Task: estimate the LDA result for a two-dimensional (2D) nanosheet of molybdenum(IV) telluride (MoTe$_{2}$) (biaxial in-plane strain ε = -0.5%).
Answer: directionally averaged hole effective mass (harmonic mean) 0.694 m_0, energy relative to the unstrained structure 0.655 meV atom⁻¹ and average in-plane stress σ$_{2D}$ (+ tensile, − compressive) -0.597 N/m

Task: estimate the revTPSS result for beta-Sc$_{3}$LaB$_{4}$O$_{12}$ (R32).
Answer: directionally averaged hole effective mass (harmonic mean) 1.595 m_0